Computed values

C12H10CuIN4 in P-1 | r²SCAN+rVV10 | number of electrons in occupied 3d states per Cu atom 9.7 | occupied Cu 3d band centre relative to the VBM -0.79 eV | number of electrons in occupied 2p states per C atom 2.6 | occupied C 2p band centre relative to the VBM -6.17 eV | number of electrons in occupied 2p states per N atom 3.2 | occupied N 2p band centre relative to the VBM -6.48 eV
palladium aluminum germanide PdAl4Ge in I41/amd | r2SCAN | number of electrons in occupied 4p states per Ge atom 3.2 | band center ε_4p − E_F of occupied Ge states -4.26 eV
Ba2Pt3CuSi4 in P-4m2 | r2SCAN | number of electrons in occupied 3p states per Si atom 3.1 | band center ε_3p − E_F of occupied Si states -3.25 eV
titanium vanadium oxide Ti3V2O9 in C2/c | r²SCAN+U | number of electrons in occupied 3d states per Ti atom 1.9 | occupied Ti 3d band centre relative to the VBM -4.85 eV | number of electrons in occupied 3d states per V atom 3.1 | occupied V 3d band centre relative to the VBM -2.41 eV | number of electrons in occupied 2p states per O atom 4.9 | occupied O 2p band centre relative to the VBM -4.18 eV
ZrIrPdSn in F-43m | r2SCAN | number of electrons in occupied 4d states per Zr atom 2.9 | band center ε_4d − E_F of occupied Zr states -3.19 eV | number of electrons in occupied 5d states per Ir atom 8.1 | band center ε_5d − E_F of occupied Ir states -2.96 eV | number of electrons in occupied 4d states per Pd atom 9.3 | band center ε_4d − E_F of occupied Pd states -3.62 eV
intermetallic LaCuSn in F-43m | r2SCAN | number of electrons in occupied 5d states per La atom 2.3 | band center ε_5d − E_F of occupied La states -2.09 eV | number of electrons in occupied 4f states per La atom 0.2 | band center ε_4f − E_F of occupied La states -1.72 eV | number of electrons in occupied 3d states per Cu atom 9.7 | band center ε_3d − E_F of occupied Cu states -3.10 eV
WTeSe in P-3m1 | r²SCAN+rVV10 | number of electrons in occupied 4p states per Se atom 4.3 | occupied Se 4p band centre relative to the VBM -4.05 eV
C12H11N3O4 in P21 | r²SCAN+rVV10 | number of electrons in occupied 2p states per N atom 3.2 | occupied N 2p band centre relative to the VBM -6.34 eV
V2TeSe3 in P-6m2 | r²SCAN+rVV10 | number of electrons in occupied 4p states per Se atom 4.4 | band center ε_4p − E_F of occupied Se states -3.16 eV
C14H7Cl2FN2O3 in P-1 | r²SCAN+rVV10 | number of electrons in occupied 2p states per N atom 3.4 | occupied N 2p band centre relative to the VBM -4.83 eV | number of electrons in occupied 3p states per Cl atom 5.0 | occupied Cl 3p band centre relative to the VBM -3.23 eV | number of electrons in occupied 2p states per F atom 5.2 | occupied F 2p band centre relative to the VBM -6.33 eV
rubidium magnesium vanadium iodide RbMgVI6 in C2 | r²SCAN+U+rVV10 | number of electrons in occupied 4p states per Rb atom 6.0 | occupied Rb 4p band centre relative to the VBM -10.09 eV | number of electrons in occupied 3d states per V atom 3.5 | occupied V 3d band centre relative to the VBM -1.59 eV | number of electrons in occupied 5p states per I atom 5.5 | occupied I 5p band centre relative to the VBM -1.52 eV
intermetallic Ti3Al2 in R-3m | r2SCAN | number of electrons in occupied 3d states per Ti atom 2.9 | band center ε_3d − E_F of occupied Ti states -1.41 eV | number of electrons in occupied 3p states per Al atom 2.5 | band center ε_3p − E_F of occupied Al states -2.71 eV
cesium potassium gold hydride CsKAuH3 in P63/mmc | r2SCAN | number of electrons in occupied 1s states per H atom 1.5 | occupied H 1s band centre relative to the VBM -2.67 eV
tantalum ruthenium phosphide TaRu3P2 in Pmc21 | r2SCAN | number of electrons in occupied 5d states per Ta atom 4.0 | band center ε_5d − E_F of occupied Ta states -3.43 eV | number of electrons in occupied 4d states per Ru atom 7.3 | band center ε_4d − E_F of occupied Ru states -3.23 eV | number of electrons in occupied 3p states per P atom 3.4 | band center ε_3p − E_F of occupied P states -5.92 eV
lanthanum rhodium arsenide LaRh2As2 in P4/nmm | r2SCAN | number of electrons in occupied 5d states per La atom 2.2 | band center ε_5d − E_F of occupied La states -2.77 eV | number of electrons in occupied 4f states per La atom 0.2 | band center ε_4f − E_F of occupied La states -1.99 eV | number of electrons in occupied 4d states per Rh atom 8.3 | band center ε_4d − E_F of occupied Rh states -2.90 eV
intermetallic TiPd9Sn2 in P4/mmm | r2SCAN | number of electrons in occupied 5p states per Sn atom 2.4 | band center ε_5p − E_F of occupied Sn states -4.43 eV
intermetallic Ca8Au2Ga in Cm | r2SCAN | number of electrons in occupied 5d states per Au atom 9.8 | band center ε_5d − E_F of occupied Au states -4.91 eV | number of electrons in occupied 4s states per Ga atom 1.7 | band center ε_4s − E_F of occupied Ga states -5.62 eV | number of electrons in occupied 4p states per Ga atom 3.7 | band center ε_4p − E_F of occupied Ga states -1.12 eV
Cs4P2Se9 in C2/c | r²SCAN+rVV10 | number of electrons in occupied 5p states per Cs atom 6.0 | occupied Cs 5p band centre relative to the VBM -7.75 eV | number of electrons in occupied 3p states per P atom 3.0 | number of electrons in occupied 4p states per Se atom 4.5 | occupied Se 4p band centre relative to the VBM -1.89 eV
SbAs3 in Pmm2 | r2SCAN | number of electrons in occupied 5s states per Sb atom 1.8 | band center ε_5s − E_F of occupied Sb states -9.34 eV | number of electrons in occupied 5p states per Sb atom 2.9 | band center ε_5p − E_F of occupied Sb states -3.94 eV | number of electrons in occupied 4s states per As atom 1.8 | band center ε_4s − E_F of occupied As states -11.02 eV
C19H12F5NO2S in P-1 | r²SCAN+rVV10 | number of electrons in occupied 2p states per N atom 3.9 | occupied N 2p band centre relative to the VBM -5.65 eV | number of electrons in occupied 3p states per S atom 1.5 | occupied S 3p band centre relative to the VBM -7.65 eV | number of electrons in occupied 2p states per F atom 5.2 | occupied F 2p band centre relative to the VBM -6.69 eV
intermetallic Sr8AgIn2 in C2/m | r2SCAN | number of electrons in occupied 4d states per Ag atom 9.9 | band center ε_4d − E_F of occupied Ag states -4.62 eV | number of electrons in occupied 5s states per In atom 1.7 | band center ε_5s − E_F of occupied In states -5.03 eV | number of electrons in occupied 5p states per In atom 3.8 | band center ε_5p − E_F of occupied In states -0.90 eV
intermetallic Ca2Au4Ga3Sn in P-4m2 | r2SCAN | number of electrons in occupied 5s states per Sn atom 1.5 | band center ε_5s − E_F of occupied Sn states -7.61 eV | number of electrons in occupied 5p states per Sn atom 3.0 | band center ε_5p − E_F of occupied Sn states -3.47 eV
C4H4Li2O6 in P21/c | r²SCAN+rVV10 | number of electrons in occupied 1s states per H atom 0.5 | occupied H 1s band centre relative to the VBM -5.85 eV | number of electrons in occupied 2p states per C atom 2.2 | occupied C 2p band centre relative to the VBM -5.81 eV | number of electrons in occupied 2p states per O atom 4.8 | occupied O 2p band centre relative to the VBM -3.44 eV
lanthanum gold germanide La3Au4Ge4 in C2/m | r2SCAN | number of electrons in occupied 5d states per La atom 2.1 | band center ε_5d − E_F of occupied La states -2.46 eV | number of electrons in occupied 4f states per La atom 0.2 | band center ε_4f − E_F of occupied La states -1.94 eV | number of electrons in occupied 5d states per Au atom 9.5 | band center ε_5d − E_F of occupied Au states -5.12 eV
La2SnO2Se3 in Pnma | r2SCAN | number of electrons in occupied 5d states per La atom 1.2 | occupied La 5d band centre relative to the VBM -2.58 eV | number of electrons in occupied 4f states per La atom 0.2 | occupied La 4f band centre relative to the VBM -1.77 eV | number of electrons in occupied 5s states per Sn atom 1.3 | occupied Sn 5s band centre relative to the VBM -7.90 eV
rubidium silver cobalt bromide RbAgCoBr5 in C2/c | r²SCAN+U+rVV10 | number of electrons in occupied 4p states per Rb atom 6.0 | occupied Rb 4p band centre relative to the VBM -9.46 eV | number of electrons in occupied 4d states per Ag atom 9.6 | occupied Ag 4d band centre relative to the VBM -3.46 eV | number of electrons in occupied 3d states per Co atom 7.3 | occupied Co 3d band centre relative to the VBM -3.49 eV
CoSbTe in P2/m | r2SCAN | number of electrons in occupied 5s states per Te atom 1.8 | band center ε_5s − E_F of occupied Te states -12.21 eV | number of electrons in occupied 5p states per Te atom 4.1 | band center ε_5p − E_F of occupied Te states -4.12 eV
Ba2GaSbAs in P21/m | r²SCAN+rVV10 | number of electrons in occupied 5p states per Ba atom 6.0 | band center ε_5p − E_F of occupied Ba states -13.92 eV | number of electrons in occupied 4s states per Ga atom 1.3 | band center ε_4s − E_F of occupied Ga states -6.95 eV | number of electrons in occupied 4p states per Ga atom 2.4 | number of electrons in occupied 5s states per Sb atom 1.6
ErCuS2 in Pnma | r2SCAN | number of electrons in occupied 5d states per Er atom 1.9 | number of electrons in occupied 3d states per Cu atom 9.7 | occupied Cu 3d band centre relative to the VBM -1.86 eV | number of electrons in occupied 3p states per S atom 4.8 | occupied S 3p band centre relative to the VBM -3.31 eV
CaZn3Al2 in Cmcm | r2SCAN | number of electrons in occupied 3d states per Zn atom 10 | band center ε_3d − E_F of occupied Zn states -7.97 eV | number of electrons in occupied 3p states per Al atom 3.2 | band center ε_3p − E_F of occupied Al states -3.56 eV
intermetallic Fe2Ni8Rh in C2/m | r2SCAN | number of electrons in occupied 3d states per Fe atom 6.6 | band center ε_3d − E_F of occupied Fe states -3.51 eV | number of electrons in occupied 3d states per Ni atom 8.8 | band center ε_3d − E_F of occupied Ni states -2.27 eV | number of electrons in occupied 4d states per Rh atom 8.4 | band center ε_4d − E_F of occupied Rh states -3.14 eV
NiAgSb2 in P-3m1 | r2SCAN | number of electrons in occupied 5p states per Sb atom 3.5 | band center ε_5p − E_F of occupied Sb states -3.63 eV